Calculated properties

When ordered K0.5Na0.5CdBi [P-3m1, #164] is calculated with r2SCAN, the ρ is 6.189 g/cc, the average nearest-neighbor distance is 3.121 Å, the length of lattice vector a is 4.962 Å, the c is 8.869 Å and the mean nearest-neighbour (NN) distance of bismuth for a coordination number of 3 is 2.967 Å.
We ran PBEsol on Ti2CdAu [P4mm, #99] (m/n superlattice, m = 1, n = 1) and found that its formation energy per atom is -0.26 eV/atom.